Simulation summary

In4P2AsSb (Pm), neutral Sb-on-In antisite (Sb_In) (site 7 of 8), 32-atom cell
functional: DFT (PBEsol)
remark: doubtful
total spin moment per cell: 0.200 μB
maximum spin magnetic moment on a single atom: 0.028 μB

Hg2Zn2STe3 (Cm), Al substituting for Zn (next to 4 Te), 1 in 8
functional: SG4
remark: doubtful: it includes the strain energy of another functional's geometry
substitution energy: 0.58 eV

Cu2Ti (P6/mmm), Ti-site Mg (Mg_Ti), 1 in 9
functional: HSE06 hybrid DFT
density of states N(E) averaged over approximately EF ± 0.4 eV: 0.494 states/eV per atom

CuPd3Ba3 (C2/m)
functional: DFT (PBEsol)
remark: without LO-TO splitting
highest phonon wavenumber at q = 0 (without LO–TO splitting): 200 cm-1

CdMg4Te5(11-20) surface (R3m), 6.8 Å film
functional: DFT (PBEsol)
EA: 3.53 eV

La8As3NS3 (R-3m)
functional: GAM
average volume per atom: 29.5 Å3/atom

Ga2IrLa5(010) surface (Pbam), 18.1 Å film
functional: SOGGA
density of states N(E) averaged over approximately EF ± 0.2 eV: 1.131 states/eV per atom

Li2TiN2 (P-3m1)
functional: DFT (PBEsol)
computed lowest direct band-gap energy E_dir: 1.513 eV

Al3Pd2Ba (Cmcm), Pd-site Ag (Ag_Pd), 1 in 8
functional: r2SCAN meta-GGA
lattice parameter a: 10.93 angstrom
b: 8.131 angstrom
lattice parameter c: 5.513 angstrom
avg. dopant–NN distance (8 neighbors): 2.689 angstrom
volume change per atom: 0.975 %

InPdPtLa(10-10) surface (P6_3mc), 8.0 Å film
functional: DFT (PBEsol)
surface energy: 1.46 J m-2

SnAu2Lu2(101) surface (P4_2/mnm), 10.5 Å film
functional: HISS
electron work function: 3.82 eV

MgTa2N4 (Cmcm), neutral N vacancy (next to 4 Ta), 42-atom cell
functional: DFT (PBEsol)
remark: doubtful
total spin moment per cell: 0.331 μB
maximum spin magnetic moment on a single atom: 0.016 μB